Computed values

transition-state theory on optB88-vdW//r2SCAN+rVV10 run on bare TiN(100), MoCl5 adsorbed on a full inhibitor layer of phenylphosphonic acid (bound by PhPO3H2 → PC6H6O3* + ½ H2; 4.5 per nm²), 1.78 nm² cell, gas at 10 Pa (remark: not checked against measurements; each molecule is taken to wait as the bound ion; the adsorbed precursor is ionized, so this holds only at about one per cell; with estimated vibrations) finished: log10 of the fractional coverage of physisorbed or chemisorbed intact molecules in equilibrium with the gas at 400 °C, not counting reactions = -0.8
transition-state theory on r2SCAN+rVV10 run on OH-terminated amorphous HfO2 (6.7 OH nm⁻²), Si2H6 adsorbed, 1.19 nm² supercell, gas pressure 10 Pa (remark: not checked against measurements; one patch of a glass that a learned potential made) finished: log10 of the fractional coverage of physisorbed or chemisorbed intact molecules in equilibrium with the gas at 250 °C, not counting reactions = -6.0
transition-state theory on optB88-vdW//r2SCAN+rVV10 run on bare W(110), tetrakis(dimethylamido)hafnium adsorbed on a full inhibitor layer of tris(dimethylamino)(methyl)silane (bound by SiMe(NMe2)3 → SiC5H15N2* + C2H6N*; 1.3 per nm²), 1.48 nm² cell, gas at 10 Pa (remark: not checked against measurements; the inhibitors move aside, over an unknown barrier; with estimated vibrations) finished: log10 of the fractional coverage of physisorbed or chemisorbed intact molecules in equilibrium with the gas at 250 °C, not counting reactions = -5.7
transition-state theory on r2SCAN+rVV10 run on OH-terminated amorphous SiO2 (4.1 OH nm⁻²), HfCl4 adsorbed on a full inhibitor layer of (dimethylamino)dimethyl(octyl)silane (bound by SiMe2(nOct)(NMe2) + H* → SiC10H23* + C2H7N; 2.8 per nm²), 1.45 nm² supercell, gas pressure 10 Pa (remark: not checked against measurements; one patch of a glass that a learned potential made; the slab has a lower form; with estimated vibrations) finished: log10 of the fractional coverage of physisorbed or chemisorbed intact molecules in equilibrium with the gas at 250 °C, not counting reactions = -7.1
transition-state theory on rev-vdW-DF2//r2SCAN+rVV10 run on bare Cu(111), HfCl4 adsorbed on a full inhibitor layer of p-toluidine (bound by toluidine → C7H8N* + ½ H2; 4.0 per nm²), less one molecule per cell,, 1.48 nm² cell, gas at 10 Pa (remark: not checked against measurements; it binds more strongly between the inhibitors; with estimated vibrations) finished: log10 of the fractional coverage of physisorbed or chemisorbed intact molecules in equilibrium with the gas at 250 °C, not counting reactions = -9.3
transition-state theory on optB88-vdW//r2SCAN+rVV10 run on ruthenium (0001) surface with an ordered (2×2) oxygen adlayer in hcp hollows at 1/4 monolayer coverage, tetrakis(dimethylamido)hafnium adsorbed on a full inhibitor layer of aniline (bound by aniline → C6H6N* + ½ H2; 4.0 per nm²), 1.76 nm² supercell, gas pressure 10 Pa (remark: not checked against measurements; with estimated vibrations) finished: log10 of the fractional coverage of physisorbed or chemisorbed intact molecules in equilibrium with the gas at 250 °C, not counting reactions = -7.6